First-principles data

Formula; Case; Method; Remark; Optical permittivity along a; Optical permittivity along b; Optical permittivity along c
Y/Al co-doped CaTiO3 perovskite (3 Y replacing Ca and 3 Al replacing Ti per 8 f.u.); one SQS supercell relaxed to zero stress, P1 symmetry, pseudocubic a ≤ b ≤ c; DFT (PBEsol); the same calculation in PBEsol on the r2SCAN+rVV10 structure missed its lab check; 5.31; 5.37; 5.25
Hf-substituted rutile TiO2 (1 Hf_Ti per 8-f.u. cell); (001) film, +2% epitaxial strain, C2 phase, parent rutile axes a ≤ b; DFT-LDA; the same calculation in PBEsol on the r2SCAN+rVV10 structure missed its lab check; 6.59; 6.59; 8.13